Computed values

m-phase (P21/c) HfO2(001) capacitor with Rh(110) top and bottom electrodes shorted together, 8 cation planes thick, clamped to the polar phase's lattice, twofold axis a along the polar phase's long axis, fcc Rh strained to fit the film, abrupt single-domain model, at the wider of its two interfaces by r²SCAN+rVV10 (remark: not checked against measurements) => 2D density of O(film)···Rh(electrode) close contacts 8.9 per nm², closest O(film)···Rh(electrode) contact 1.97 Å, mean interfacial bond length between film O and electrode Rh 2.13 Å, 2D density of Hf(film)···Rh(electrode) close contacts 21.7 per nm², closest Hf(film)···Rh(electrode) contact 2.76 Å, mean interfacial bond length between film Hf and electrode Rh 3.26 Å
Rh(111)/Pca2_1-Hf0.5Zr0.5O2(111)/Rh(111) junction in short circuit, 6 cation planes thick, ordered alloy, fcc Rh strained to fit the film, abrupt single-domain model, polarization counted from cubic fluorite, with 1/2 O removed for each outermost cation at its top interface, polarized toward the top interface, at the interface that the polarization points away from by r²SCAN+rVV10 (remark: not checked against measurements) => 2D density of O(film)···Rh(electrode) close contacts 11.0 per nm², closest O(film)···Rh(electrode) contact 1.98 Å, mean interfacial bond length between film O and electrode Rh 2.19 Å, 2D density of Zr(film)···Rh(electrode) close contacts 17.7 per nm², closest Zr(film)···Rh(electrode) contact 2.90 Å, mean interfacial bond length between film Zr and electrode Rh 3.44 Å